Simulation summary

With PBEsol ΔSCF on r²SCAN geometries, we obtain for a W atom (bonded to 12 W at 2.61 to 3.30 Å; 3.4 Å from the defect's centre; 1.5 Å into the electrode from the electrode's outer plane that the polarization points towards) at Al on W's site (0.6 Å outside the electrode's outer plane that the polarization points towards) in a stack of W(001)/o-Hf<sub>0.5</sub>Zr<sub>0.5</sub>O<sub>2</sub>/W(001) capacitor with an excess of 6.0 O/nm² (remark: atoms' shifts narrowly missed their lab check; one small model of the interface; the stack has a lower, rebuilt form) a change in the same atom's W 4f binding energy on introducing the defect of 0.08 eV, an initial-state W 4f binding energy shift relative to the same atom in the defect-free structure of 0.18 eV and a final-state term of ΔE<sub>B</sub>(W 4f) relative to the same atom in the defect-free model of -0.10 eV.
With PBEsol ΔSCF on r²SCAN geometries, we obtain for a tungsten-on-indium substitution next to an aluminum-on-indium substitution (W<sub>In</sub>–Al<sub>In</sub>) in cubic In<sub>2</sub>O<sub>3</sub> (charge +3, on the In site with 6 O at 2.13 to 2.23 Å, atom: W with 6 O at 1.85 to 2.11 Å, part of the defect) (remark: such values missed their lab check, which had only other elements) a W 4f XPS chemical shift vs. W on the In site (q = +3) of -0.12 eV.
Calculations on an yttrium-on-hafnium substitution next to a tungsten-on-hafnium substitution (Y<sub>Hf</sub>–W<sub>Hf</sub>) in monoclinic HfO<sub>2</sub> (P2<sub>1</sub>/c) (charge +1, atom: W with 7 O at 1.86 to 2.22 Å, part of the defect) with PBEsol ΔSCF on r²SCAN geometries (remark: such values missed their lab check, which had only other elements) yield a W 4f XPS chemical shift vs. W on the Hf site (q = +2) of -0.26 eV.
With PBEsol ΔSCF on r²SCAN geometries, we obtain for a tungsten-on-gallium substitution (W<sub>Ga</sub>) in zinc-blende GaAs (charge -1, atom: W with 4 As at 2.42 to 2.43 Å, part of the defect) (remark: such values missed their lab check, which had only other elements; one k-point can split like atoms by about 0.3 eV; less sure, as charge may have moved towards the hole) a W 4f core-level binding energy shift relative to interstitial W in charge state 0 of -0.37 eV.
With PBEsol ΔSCF on r²SCAN geometries, we obtain for Nb on W's site next to O on Se's site in 2H-WSe2 (P63/mmc) (2H polytype, at the measured lattice, charge -1, atom: W with 1 O at 2.06 Å and 5 Se at 2.52 to 2.54 Å, 2.1 Å from the defect) (remark: such values missed their lab check, which had only other elements) a W 4f core-level shift (CLS) referenced to the ideal bulk crystal of -0.15 eV.
Calculations on a W atom (bonded to 5 Se at 2.49 to 2.53 Å and 2 W at 3.08 Å; 2.5 Å from the defect's centre; 3.2 Å into the monolayer WSe2 from the other interface) at a Se vacancy (charge 0; 1.6 Å into the monolayer WSe2 from the interface) in a stack of amorphous HfO<sub>2</sub>/monolayer WSe<sub>2</sub> stack with r²SCAN ΔSCF on HSE06+D3(BJ) geometries (remark: atoms' shifts narrowly missed their lab check; one small model of the interface) yield a change in the same atom's W 4f binding energy on introducing the defect of 0.02 eV.